At the rev-vdW-DF2 level, an ordered monolayer of the alcohol C12H26O (R-OH → RO* + ½ H2, R = dodecyl) on pristine (0001) facet of Co (5.44 molecules/nm², 2 per cell) (remark: this kind of calculation missed its lab check; such changes were mostly too negative) shows a work-function modification Δϕ due to the coating of -2.11 eV.

At the r²SCAN on HSE06 geometries level, C on O's site next to W on Hf's site in monoclinic HfO2 (P21/c) (charge -1, spin 1/2, on the O site with 4 Hf at a mean 2.20 Å, about C1 symmetry, nucleus: O with 3 Hf at 2.06 to 2.10 Å and 1 W at 2.71 Å, 2.71 Å from the atom with the most spin) (remark: in a test radical the isotropic part was over 25% off the all-electron value) shows a ¹⁷O hyperfine coupling (A_xx + A_yy + A_zz)/3 of -20.7 MHz and an anisotropic ¹⁷O hyperfine coupling constant b (A∥ = a + 2b) of -3.82 MHz.

At the PBE0-D3(BJ)/SMD//B3LYP-D4 level, the reaction of aqueous OH⁻ with Si(SiH3)3-Cl (a cluster model of Si after halogen etching) that breaks the Si-Cl bond (extra explicit H2O: 2, etchant: 1 mol/L, pathway: direct, no adduct) (remark: this method missed its lab check; no saddle was found, so a constrained structure stands in for it) shows a free-energy barrier from the separated reactants for Si–O bond formation and Si–Cl bond cleavage with hydrogen transfer at 25 °C of 38.0 kJ/mol.

At the r²SCAN-D4/SMD//B3LYP-D4 with 12 explicit outer waters level, the reaction [In(C2H3N3)2(H2O)4]³⁺ ⇌ [In(C2H3N3)2(OH)(H2O)3]²⁺ + H⁺ in aqueous solution (ligand, in any protonation state: 1,2,4-triazole) (remark: the same calculation in ωB97M-V/SMD missed its lab check; the method's mean absolute error on like measurements is 2.6 log units) shows a pKa value at 25 °C of 2.4.